Calculated properties

At the TASK level, an Al vacancy near the interface of Si3N4 on the polar faces of Al0.25Ga0.75N (3.9 Å into the Al0.25Ga0.75N from interface 2, the N face, (000-1), of Al0.25Ga0.75N against Si3N4, at a site bonded to 4 N) (remark: one site in one model; a metastable level in HSE06; the defect moves or rebonds away from this site; the same calculation in HSE06 missed its lab check) shows a defect transition level (+3/+2) above EV of Al₀.₂₅Ga₀.₇₅N of 0.58 eV.